DFT results

According to DFT-r2SCAN, V3Rh2 (#15) has a density of 8.834 g/cm³, a mean distance to the nearest neighbour of 2.478 Å, a lattice constant a of 9.343 Å, a lattice constant b of 4.877 Å, a β of the conventional cell of 108.8 ° and a mean distance from the Rh site to its 12 nearest neighbours of 2.690 Å.
According to DFT-HSE06, ordered Cd0.75Hg0.25Te (#25) has a density of 6.156 g/cm³ and a mean distance to the nearest neighbour of 2.841 Å.
According to DFT-r2SCAN, La4AsSe3 (#166) has a density of 6.265 g/cm³, a mean distance to the nearest neighbour of 3.046 Å, a lattice constant a of 4.335 Å, a lattice constant c of 42.38 Å and a mean distance from the Se site to its 6 nearest neighbours of 3.072 Å.
At the DFT-r2SCAN level, Ag6Pd (#148) shows a density of 10.60 g/cm³, a mean distance to the nearest neighbour of 2.849 Å, a lattice constant a of 7.612 Å, a lattice constant c of 7.060 Å and a mean distance from the Pd site to its 12 nearest neighbours of 2.870 Å.
At the DFT-PBEsol level, Rh3Ni2Cu (#156) shows a density of 10.95 g/cm³, a mean distance to the nearest neighbour of 2.543 Å, a lattice constant a of 2.623 Å, a lattice constant c of 12.47 Å and a mean distance from the Rh site to its 12 nearest neighbours of 2.611 Å.
At the DFT-PBEsol level, ordered Y2Se0.5Te2.5 (#12) shows a density of 5.547 g/cm³, a mean distance to the nearest neighbour of 2.967 Å, a lattice constant a of 18.48 Å, a lattice constant b of 4.211 Å, a lattice constant c of 8.501 Å and a β of the conventional cell of 103.8 °.
At the DFT-r2SCAN level, Cd2Ge3O8 (C2/m) shows a density of 6.365 g/cm³, a mean distance to the nearest neighbour of 1.935 Å, a lattice constant a of 10.90 Å, a lattice constant b of 5.856 Å, a lattice constant c of 4.948 Å and a β of the conventional cell of 109.4 °.
According to DFT-r2SCAN, Mg2Ir3Ga (#166) has a density of 11.95 g/cm³, a mean distance to the nearest neighbour of 2.627 Å, a lattice constant a of 5.338 Å, a lattice constant c of 11.74 Å and a mean distance from the Ir site to its 6 nearest neighbours of 2.610 Å.
At the HSE06+D3 level, ordered Sn2Ge2H3Cl5 (#2) shows a density of 2.900 g/cm³, a mean distance to the nearest neighbour of 1.965 Å, a lattice constant a of 6.688 Å, a lattice constant b of 9.998 Å, a lattice constant c of 9.952 Å and a mean distance from the Sn site to its first shell of neighbours of 1.701 Å.
At the DFT-PBEsol level, UNi2Si2 (#129) shows a density of 9.584 g/cm³, a mean distance to the nearest neighbour of 2.416 Å, a lattice constant a of 3.938 Å, a lattice constant c of 9.195 Å and a mean distance from the Ni site to its first shell of neighbours of 2.287 Å.
At the DFT-HSE06 level, spinel ZnGa2O4 (Fd-3m) (-0.8% uniaxial strain along [001]) shows a density of 6.140 g/cm³, a mean distance to the nearest neighbour of 1.981 Å, a shortest distance from Zn to its first shell of neighbours of 1.980 Å, a longest distance from Zn to its first shell of neighbours of 1.980 Å and a mean transverse strain of 0.315 %. In experiments on unstrained ZnGa2O4 (Fd-3m), the density is 6.1544 g/cm³.
At the DFT-PBEsol level, CsTlCd2Sb2 (#164) shows a density of 6.827 g/cm³, a mean distance to the nearest neighbour of 3.142 Å, a lattice constant a of 5.007 Å, a lattice constant c of 9.026 Å and a mean distance from the Cd site to its 3 nearest neighbours of 2.942 Å.